Simulation summary

Ba2ZrTiO6 [P4mm] / DFT-HSE06 / V/N: 13.8 Å³/atom